DFT results

Formula & Case & Functional & Remark & IAO atomic charge of silicon in the electronic ground state [e] \\
\hline
SiO$_{2}$ film on the Si(001) substrate & Si atom (bonded to 5 O at 1.65 to 1.81 Å; 1.8 Å from the defect's centre; 3.6 Å into the amorphous SiO2 from the interface) at an O dangling bond (backed by one Si) (charge -1; 4.0 Å into the amorphous SiO2 from the interface) in a stack & HSE06 hybrid DFT & one small model of the interface & 1.79 \\
SiO$_{2}$ layer on the 4H-SiC(11$\bar{2}$0) surface & Si atom (bonded to 3 C at 1.75 to 1.82 Å; 0.0 Å from the defect's centre; 1.1 Å into the 4H-SiC from the interface) at a Si dangling bond (backed by three C) (charge +1; 1.1 Å into the 4H-SiC from the interface) in a stack & HSE06 hybrid DFT & one small model of the interface & 1.19 \\
HfSiO$_{4}$ film on the Si(001) substrate & Si atom (bonded to 4 Si at 2.35 to 2.36 Å; 8.6 Å into the Si from the interface) in a stack & HSE06 hybrid DFT & one small model of the interface & 0.00 \\